First-principles data

B2 CuPd [Pm-3m], 1 + 1 superlattice
functional: r²SCAN
remark: doubtful
DOS near E_F (about ±0.4 eV): 0.583 states/eV per atom

Au4Pt [No. 166]
functional: LAK
DOS near E_F (about ±0.4 eV): 0.326 states/eV per atom

RhNiPt3CoFe2 [No. 25], SL with (m, n) = (1, 1)
functional: GGA-PBE
DOS near E_F (about ±0.4 eV): 0.912 states/eV per atom
spin polarization P close to the Fermi level: -24.55 %
largest single-site spin moment (m_max): 3.091 μ_B

Ti2AlC MAX phase [P63/mmc]
functional: GGA-PBEsol
DOS near E_F (about ±0.4 eV): 0.394 states/eV per atom

Mn2CoNiSi2 [P-3m1], 2 + 2 superlattice
functional: RPBE
DOS near E_F (about ±0.4 eV): 0.675 states/eV per atom
spin polarization P close to the Fermi level: -14.58 %
largest single-site spin moment (m_max): 2.405 μ_B

VWTaTiC2 [No. 6], SL with (m, n) = (1, 1)
functional: optB88-vdW
remark: doubtful: the average over energy may be far from the value at the Fermi level itself, and can even change the other way
DOS near E_F (about ±0.4 eV): 0.467 states/eV per atom

MoWB4 [P-3m1], 4 + 4 superlattice
functional: r²SCAN
DOS near E_F (about ±0.4 eV): 0.272 states/eV per atom

Al4Cu2NiCo [No. 123], SL with (m, n) = (1, 1)
functional: PW91
DOS near E_F (about ±0.4 eV): 0.313 states/eV per atom
spin polarization P close to the Fermi level: -1.27 %
largest single-site spin moment (m_max): 0.494 μ_B

hcp Au [P63/mmc]
functional: r²SCAN
remark: doubtful
DOS near E_F (about ±0.4 eV): 0.285 states/eV per atom

AlInB2Sb4 [P-4m2], 1 + 1 superlattice
functional: r2SCAN+D4
DOS near E_F (about ±0.4 eV): 0.097 states/eV per atom

Fe2PtNi [No. 123], SL with (m, n) = (1, 1)
functional: PBEsol+SOC
DOS near E_F (about ±0.4 eV): 0.852 states/eV per atom
largest single-site spin moment (m_max): 2.788 μ_B

PdNiPt2Si2 [No. 115], SL with (m, n) = (2, 2)
functional: LDA
DOS near E_F (about ±0.4 eV): 0.410 states/eV per atom